crystal & system & method & lowest Wiberg bond order from In to the ligand's ring N & highest Wiberg bond order from In to the ligand's ring N & lowest Wiberg bond order from In to water & highest Wiberg bond order from In to water \\
\hline
[In(C10H8N2)(H2O)4]3+ cation in aqueous media & octahedral, singlet, ligand bound by 2 ring N; ligand, in any protonation state: 2,2′-bipyridine & ωB97M-V/SMD//B3LYP-D4 with no outer waters & 0.37 & 0.38 & 0.30 & 0.32 \\